- PdSi4 (space group Ccce): DFT-LDA (remark: doubtful) density of states within about 0.2 eV of the Fermi level 0.198 states/eV per atom
- Pd2Se3 (space group R-3m): r²SCAN+rVV10 lattice constant a 3.709 Å, lattice constant c 23.86 Å, density 7.882 g/cm³, mean distance to the nearest neighbour 2.526 Å, shortest distance from Pd to its first shell of neighbours 2.488 Å, longest distance from Pd to its first shell of neighbours 2.678 Å
- Ge10H16O5 (space group P1), at 2 gigapascals: DD-r²SCANH calculated smallest direct gap 5.076 eV
- body-centered cubic Nb, +5.4% [110]/[001] shear strain: PET-OMat-S (machine-learned potential) energy relative to the unstrained cell -0.508 meV/atom, shear stress 0.102 GPa
- TlPbBr3 (space group Pm-3m): r2SCAN meta-GGA volume 40.6 Å³/atom
- InSnCrF6 (space group P3): rVV10 net magnetic moment 0.33 μB/atom
- Sn3In3Au4 (space group P3m1): PET-OMat-S (machine-learned potential) elastic constant C44 19.03 GPa, Poisson's ratio (Hill average) 0.366, longitudinal speed of sound in a polycrystal 2.904 km/s, transverse speed of sound in a polycrystal 1.335 km/s, elastic Debye temperature 153.7 K
- Ca6Mg2CN (space group P4/mmm), at 2 GPa: CHGNet 0.3.0 (machine-learned potential) volume 24.7 Å³/atom
- TaNi2B4 (space group Immm), at 1.5 GPa: r2SCAN meta-GGA longest distance from B to its first shell of neighbours 1.838 Å, change in volume -0.531 %
- Pt5Co (space group Cmmm): WC net magnetic moment 0.57 μB/atom
- ScHf2NbO8 (space group I-4m2): HSE06 hybrid DFT density 6.741 g/cm³, mean distance to the nearest neighbour 1.918 Å, lattice constant a 6.792 Å, lattice constant c 6.651 Å, mean distance from the Sc site to its 4 nearest neighbours 1.953 Å
- LaY2Sc3O9 (space group Cm): HSE06 hybrid DFT calculated band gap 4.91 eV
- WSeS (space group Imm2): rev-vdW-DF2 volume 19.3 Å³/atom
- Rb2ScSbTe4 (space group P2/m): r2SCAN meta-GGA formation energy -1.05 eV/atom
- PtPd2V3 (space group P4/mmm): rSCAN formation energy -0.33 eV/atom
- ZrNbSi2Bi2 (space group P4mm): DFT (PBEsol) elastic constant C33 182.1 GPa, elastic constant C44 100.7 GPa, Poisson's ratio (Hill average) 0.211, longitudinal speed of sound in a polycrystal 4.966 km/s, transverse speed of sound in a polycrystal 3.004 km/s, elastic Debye temperature 364.1 K
- MgLa2BaS5 (space group I4/mcm): PET-OMat-S (machine-learned potential) lowest optical phonon at the zone centre (negative if imaginary) 48.45 cm⁻¹
- SnLa2SrO6 (space group R-3): DFT (PBEsol) mean electron effective mass 0.48 m_e
- Ag2SiSeTe2 (space group Cmc21), -1.6% isotropic strain within the (100) plane: DFT (PBEsol) hole mass (harmonic mean over directions) 0.496 m_e, energy relative to the unstrained cell 2.998 meV/atom, mean in-plane stress, positive in tension -1.067 GPa
- CuInO (space group Cmme): r²SCAN+rVV10 density of states within about 0.2 eV of the Fermi level 0.114 states/eV per atom
- Sn4CuAg4Au (space group Pm): DFT-LDA density of states within about 0.2 eV of the Fermi level 0.323 states/eV per atom
- MgCu2HfTe4 (space group I-42m): DFT (PBEsol) (remark: without LO-TO splitting) highest zone-center phonon frequency 244 cm-1
- CaLaSn4 (space group F-43m): r²SCAN+SOC formation energy -0.42 eV/atom
- K2HgSiTe4 (space group P42/mcm), P-42m order with 0% unlike pairs: PBEsol+D3(BJ) (remark: doubtful: it includes the strain energy of another functional's geometry) formation energy -0.44 eV/atom